Computed values

rMS-RPBEl gives BaSb3 (#14) an electron effective mass of 0.35 m_e.